- orthorhombic InS (010) on rhombohedral RbTmO₂ (10-14), coincidence cell 3: r²SCAN+rVV10 with HSE06 band edges (remark: 4f levels left out) band offset VBM(InS) − VBM(RbTmO₂) 1.23 eV, band offset CBM(InS) − CBM(RbTmO₂) -1.99 eV
- AlOF (space group Pmmn), (001) surface: r2SCAN specific surface energy 0.05 J/m2
- ferroelectric orthorhombic ZrO₂ (110) on a tetragonal AlInAs₂ (100) [zincblende (110)] substrate: r²SCAN+rVV10 work of separation 1.30 J/m2, shortest nearest-neighbor distance across the interface 1.73 Å, interface dipole Δ -2.07 eV
- Si0.09375Ge0.84375Sn0.0625/Ge on Ge(001): HSE06 + SOC band offset CBM(Ge) − CBM(Si₀.₀₉₃₇₅Ge₀.₈₄₃₇₅Sn₀.₀₆₂₅) -0.00374 eV, band offset VBM(Si₀.₀₉₃₇₅Ge₀.₈₄₃₇₅Sn₀.₀₆₂₅) − VBM(Ge) 0.0403 eV, calculated band gap of Si₀.₀₉₃₇₅Ge₀.₈₄₃₇₅Sn₀.₀₆₂₅ 0.679 eV, calculated band gap of Ge 0.716 eV
- LaOI on InSe: r²SCAN+rVV10 with HSE06 band edges (remark: this method failed a lab check: barrier for holes) band offset VBM(InSe) − VBM(LaOI) 0.530 eV
- monoclinic Zn₃Mo₂O₉ (001) on orthorhombic GeSe (100): r²SCAN+rVV10 with HSE06 band edges band offset VBM(Zn₃Mo₂O₉) − VBM(GeSe) -2.42 eV, band offset CBM(Zn₃Mo₂O₉) − CBM(GeSe) 0.657 eV
- hexagonal MoSe₂ (0001) on tetragonal ZnCN₂ (110): r²SCAN+rVV10 with HSE06 band edges band offset VBM(MoSe₂) − VBM(ZnCN₂) 2.04 eV, band offset CBM(MoSe₂) − CBM(ZnCN₂) -1.48 eV
- PtTe2 on HfS3: HSE06 with r²SCAN's spin-orbit shift (remark: unreliable, as it has next to no gap) calculated band gap of HfS₃ 1.94 eV, calculated band gap of PtTe₂ 0.646 eV
- fcc Al (110) on a columbite CaNb₂O₆ (100) substrate: r²SCAN+rVV10 (remark: this method failed a lab check: work of separation) work of separation 0.363 J/m2
- Si₀.₇Hf₀.₃O₁.₇₁N₀.₁₉–4H-SiC interface: dielectric-dependent PBE0 (remark: a learned potential made the glass) calculated forbidden gap width of the dielectric 7.59 eV
- fcc Al (100) on a cubic PbS (100) substrate: r²SCAN+rVV10 (remark: this method failed a lab check: work of separation) work of separation 0.692 J/m2
- SrPo (space group Fm-3m, no. 225): r2SCAN magnetic moment 0.00 Bohr magnetons per atom
- bcc Na (110) on a C15 YPt₂ (111) substrate: r²SCAN+rVV10 work of separation 1.52 J/m2, shortest nearest-neighbor distance across the interface 2.78 Å, work function of Na minus that of YPt₂ -2.02 eV
- Cu3SnTe4 (space group I-42m): r²SCAN+rVV10 cell volume per atom 27.1 Å³/atom
- trigonal Ge₂Sb₂Te₅ (0001) on an α-Bi₂Ti₄O₁₁ (100) substrate: r²SCAN+rVV10 work of separation 0.177 J/m2, shortest nearest-neighbor distance across the interface 3.11 Å, interface dipole Δ -0.208 eV
- orthorhombic GeSe (100) on fluorite CaF₂ (111): r²SCAN+rVV10 with HSE06 band edges band offset VBM(GeSe) − VBM(CaF₂) 4.82 eV, band offset CBM(GeSe) − CBM(CaF₂) -3.34 eV
- PdSi/SiGe (001): r2SCAN interface energy 1.07 J/m2
- CuThAs₂ (space group P4/nmm, no. 129): r2SCAN relative mass increase Δm/m0 for the first Mg uptake step 2.7 %
- orthorhombic RuAs₂ (001) on cubic Ge (110), coincidence cell 3: r²SCAN+rVV10 with HSE06 band edges band offset VBM(RuAs₂) − VBM(Ge) -0.590 eV, band offset CBM(RuAs₂) − CBM(Ge) -0.262 eV
- trigonal SrZn₂As₂ (10-11) on an orthorhombic BaTiO₃ (100) substrate: r²SCAN+rVV10 work of separation 1.22 J/m2, shortest nearest-neighbor distance across the interface 2.27 Å, interface dipole Δ -0.293 eV
- cubic ScPt (110) on a B2 HoMg (110) substrate: r²SCAN+rVV10 work of separation 2.34 J/m2, shortest nearest-neighbor distance across the interface 2.86 Å, work function of ScPt minus that of HoMg -0.0800 eV
- tetragonal NdOBr (001) on an orthorhombic Ta₃N₅ (001) substrate: r²SCAN+rVV10 work of separation 0.340 J/m2, shortest nearest-neighbor distance across the interface 3.00 Å, interface dipole Δ -0.604 eV
- fcc Pt (111) on a wurtz-stannite AgCd₂GaS₄ (100) substrate: r²SCAN+rVV10 shortest nearest-neighbor distance across the interface 2.31 Å, interface dipole Δ 0.515 eV
- HfSe₂ monolayer supported on Cu (110): r²SCAN+rVV10 unrelaxed interfacial cleavage energy 0.995 J/m2, vertical distance between the monolayer and the surface 2.22 Å, WF of the contact 4.47 eV, change in E_vac after adding the 2D layer 0.350 eV
- bcc Nb (110)/tetragonal Ba₃In₂O₆ (001) contact: r²SCAN+rVV10 with HSE06 band edges (remark: this method failed a lab check: a barrier's change between two metals on one substrate) ΦBn -0.438 eV, ΦBp 2.55 eV
- P42/mnm RuO2(100) on F-43m ZnSe(110): r²SCAN+rVV10 shortest nearest-neighbor distance across the interface 1.82 Å, interface dipole Δ 1.16 eV
- cubic ErAuSn (110) on an orthorhombic Sb₂S₃ (100) substrate: r²SCAN+rVV10 work of separation 1.34 J/m2, shortest nearest-neighbor distance across the interface 2.56 Å, interface dipole Δ -0.441 eV
- trigonal SiTe₂ (01-11) on an orthorhombic Sb₂S₃ (100) substrate: r²SCAN+rVV10 (remark: this method failed a lab check: work of separation) work of separation 0.167 J/m2
- F-43m BAs(111)B on P3121 BiPO4(0001): r²SCAN+rVV10 with HSE06 band edges band offset VBM(BAs) − VBM(BiPO₄) 4.07 eV, band offset CBM(BAs) − CBM(BiPO₄) 0.739 eV
- Ru₃Y deposited on ZrO₂: r²SCAN with HSE06 band edges (remark: a learned potential made the glass; doubtful) ΦBp 4.12 eV
- Fm-3m Pt(111) on P63mc AlN(11-20): r²SCAN+rVV10 shortest nearest-neighbor distance across the interface 2.13 Å, interface dipole Δ 1.23 eV
- fcc Pt (111) on a rhombohedral Bi₂Se₃ (0001) substrate: r²SCAN+rVV10 (remark: this method failed a lab check: work of separation) work of separation 1.15 J/m2